Simulation summary

compound, system, functional, remark, result
reaction Ru(C6H6)(chd)* → Ru(cyclo[CCHCHCHCHCH])(chd)* + H* on Ru(10-15) precovered with 5.9 O per nm², "1.69 nm² cell, chd: 1,3-cyclohexadiene", RPBE//rev-vdW-DF2, "the layer rearranges into a higher form than its reference, and a lower one may exist; the search may have missed a lower arrangement of the layer", "energy of the transition state relative to the gas-phase reactant 0.53 eV; energy of the transition state less that on the clean surface, both relative to the gas 1.28 eV"
the reaction Rh(acac)3* → Rh(CH3C(O)CHC(CH2)O)(acac)2* + H* on Rh(211) precovered with 5.6 O per nm², "1.78 nm² cell, acac: acetylacetonate", RPBE//rev-vdW-DF2, any barrier to entering the layer is left out, energy of the transition state relative to the gas-phase reactant 1.73 eV
reaction MoCp2Cl2* → Mo(cyclo[CCHCHCHCH])CpCl2* + H* on Mo(110) precovered with 11.4 O per nm², 1.75 nm² cell, rev-vdW-DF2, "this method missed its lab check on clean surfaces' barriers; the layer has a lower arrangement that the search missed; the layer rearranges into a higher form than its reference, and a lower one may exist; any barrier to entering the layer is left out", energy of the transition state relative to the gas-phase reactant -1.26 eV
reaction Ir(C2H4)2(acac)* → Ir(CH3C(O)CC(CH3)O)(C2H4)2* + H* on Ir(211) precovered with 4.4 Al per nm², "1.82 nm² cell, acac: acetylacetonate", r2SCAN+rVV10//rev-vdW-DF2, "the same calculation in rev-vdW-DF2 missed its lab check on clean surfaces' barriers; the barrier may be far too high, as the path may not begin at the reactant's lowest pose", energy of the transition state relative to the gas-phase reactant -3.57 eV